With r²SCAN+rVV10 with HSE06 band edges, we obtain for the cubic KBr(100)/orthorhombic BiGaO3(100) heterojunction a VBO (KBr − BiGaO3) of -0.379 eV and a CBO (KBr − BiGaO3) of 2.20 eV.
With r²SCAN+rVV10 with HSE06 band edges, we obtain for the orthorhombic LaGaO3(110)/hexagonal MoSe2(0001) heterojunction a VBO (LaGaO3 − MoSe2) of -1.83 eV and a CBO (LaGaO3 − MoSe2) of 2.27 eV.